Calculated properties

Si₄₇C₅₃ glass (at.%, mass density 2.563 g cm⁻³) by r2SCAN+rVV10 (remark: a learned potential made the glass) → Young's modulus 240.748 GPa, mean bond length 1.910 Å, formation energy 0.273 eV/atom, pressure -11.289 GPa
Si₂₆C₅₆H₁₈ glass (at.%, mass density 2.434 g cm⁻³) by r2SCAN+rVV10 (remark: a learned potential made the glass) → Young's modulus 204.990 GPa, mean bond length 1.787 Å, formation energy 0.313 eV/atom, pressure 1.255 GPa
Si₂₉C₃₈H₃₃ glass (at.%, mass density 2.379 g cm⁻³) by r2SCAN+rVV10 (remark: a learned potential made the glass) → Young's modulus 190.236 GPa, mean bond length 1.874 Å, formation energy 0.006 eV/atom, pressure 1.536 GPa
Si₂₆C₅₈H₁₆ glass (at.%, mass density 2.070 g cm⁻³) by r2SCAN+rVV10 (remark: a learned potential made the glass) → Young's modulus 143.875 GPa, mean bond length 1.771 Å, formation energy 0.369 eV/atom, pressure -1.722 GPa
B₇₂C₁₂N₁₆ glass (mass density 2.865 g cm⁻³) by r2SCAN+rVV10 (remark: a learned potential made the glass) → Young's modulus 492.015 GPa, mean coordination 4.920, mean bond length 1.678 Å, formation energy -0.058 eV/atom, pressure 11.798 GPa
amorphous C52Si24H19O5 at 2.405 g/cm³ by r2SCAN+rVV10 (remark: a learned potential made the glass) → Young's modulus 185.096 GPa, mean bond length 1.757 Å, formation energy 0.077 eV/atom, pressure 2.114 GPa
C₅₂H₄₈ glass (at.%, mass density 1.579 g cm⁻³) by r2SCAN+rVV10 (remark: a learned potential made the glass) → Young's modulus 55.538 GPa, mean coordination 3.391, mean bond length 1.470 Å, formation energy 0.067 eV/atom, pressure 4.200 GPa
Si₅₆O₉H₃₅ glass (mass density 1.844 g cm⁻³) by r2SCAN+rVV10 (remark: a learned potential made the glass) → Young's modulus 47.326 GPa, mean coordination 3.710, mean bond length 2.226 Å, formation energy -0.218 eV/atom, pressure 0.812 GPa
Si₇₃B₂₇ glass (at.%, mass density 2.394 g cm⁻³) by r2SCAN+rVV10 (remark: a learned potential made the glass) → Young's modulus 134.636 GPa, mean coordination 4.363, mean bond length 2.177 Å, formation energy 0.318 eV/atom, pressure -0.394 GPa
Si₃₈C₄₀H₂₂ glass (at.%, mass density 1.914 g cm⁻³) by r2SCAN+rVV10 (remark: a learned potential made the glass) → Young's modulus 113.630 GPa, mean bond length 1.908 Å, formation energy 0.141 eV/atom, pressure -4.384 GPa
Si₆₂C₂₀O₅H₁₃ glass (mass density 2.374 g cm⁻³) by r2SCAN+rVV10 (remark: a learned potential made the glass) → Young's modulus 130.770 GPa, mean bond length 2.115 Å, formation energy -0.002 eV/atom, pressure -0.375 GPa
C₅₀Si₅₀ glass (mass density 2.591 g cm⁻³) by r2SCAN+rVV10 (remark: a learned potential made the glass) → Young's modulus 244.910 GPa, mean bond length 1.940 Å, formation energy 0.224 eV/atom, pressure -13.326 GPa
Si₅₅H₄₅ glass (at.%, mass density 1.650 g cm⁻³) by r2SCAN+rVV10 (remark: a learned potential made the glass) → Young's modulus 37.411 GPa, mean coordination 3.979, mean bond length 2.349 Å, formation energy 0.157 eV/atom, pressure -0.035 GPa
Si₄₆C₅₄ glass (at.%, mass density 2.598 g cm⁻³) by r2SCAN+rVV10 (remark: a learned potential made the glass) → Young's modulus 246.033 GPa, mean bond length 1.909 Å, formation energy 0.271 eV/atom, pressure -11.551 GPa
Si₆₆C₃₄ glass (at.%, mass density 2.531 g cm⁻³) by r2SCAN+rVV10 (remark: a learned potential made the glass) → Young's modulus 180.476 GPa, mean bond length 2.072 Å, formation energy 0.245 eV/atom, pressure -5.881 GPa
B₆₂C₉N₂₉ glass (mass density 3.236 g cm⁻³) by r2SCAN+rVV10 (remark: a learned potential made the glass) → Young's modulus 668.056 GPa, mean coordination 4.507, mean bond length 1.619 Å, formation energy -0.314 eV/atom, pressure 28.203 GPa
Si₆₄C₂₉O₇ glass (mass density 2.610 g cm⁻³) by r2SCAN+rVV10 (remark: a learned potential made the glass) → Young's modulus 181.621 GPa, mean bond length 2.045 Å, formation energy -0.071 eV/atom, pressure -3.651 GPa
C₇₁H₂₉ glass (at.%, mass density 2.813 g cm⁻³) by r2SCAN+rVV10 (remark: a learned potential made the glass) → Young's modulus 536.882 GPa, mean coordination 3.733, mean bond length 1.500 Å, formation energy 0.391 eV/atom, pressure 32.260 GPa
Si₅₃C₃₀N₇H₁₀ glass (at.%, mass density 2.502 g cm⁻³) by r2SCAN+rVV10 (remark: a learned potential made the glass) → Young's modulus 183.368 GPa, mean bond length 1.985 Å, formation energy 0.065 eV/atom, pressure -4.611 GPa
Si₂₃C₂₀N₃₁H₂₆ glass (at.%, mass density 2.621 g cm⁻³) by r2SCAN+rVV10 (remark: a learned potential made the glass) → Young's modulus 204.266 GPa, mean coordination 3.456, mean bond length 1.699 Å, formation energy -0.490 eV/atom, pressure 3.706 GPa
Si₇₆H₂₄ glass (at.%, mass density 2.240 g cm⁻³) by r2SCAN+rVV10 (remark: a learned potential made the glass) → Young's modulus 90.478 GPa, mean coordination 4.011, mean bond length 2.328 Å, formation energy 0.237 eV/atom, pressure 4.268 GPa
Si₉₀H₁₀ glass (mass density 2.199 g cm⁻³) by r2SCAN+rVV10 (remark: a learned potential made the glass) → Young's modulus 99.999 GPa, mean coordination 3.991, mean bond length 2.357 Å, formation energy 0.258 eV/atom, pressure 0.154 GPa
B₆₇C₆H₂₇ glass (at.%, mass density 2.210 g cm⁻³) by r2SCAN+rVV10 (remark: a learned potential made the glass) → Young's modulus 286.612 GPa, mean coordination 5.907, mean bond length 1.743 Å, formation energy 0.196 eV/atom, pressure 15.767 GPa
Si₉₅H₅ glass (at.%, mass density 2.335 g cm⁻³) by r2SCAN+rVV10 (remark: a learned potential made the glass) → Young's modulus 117.636 GPa, mean bond length 2.344 Å, formation energy 0.256 eV/atom, pressure 1.939 GPa